First-principles data

When Zr3Ni3Al2Ga in Amm2 is calculated with GGA-PBEsol, the volume is 15.5 Å³/atom.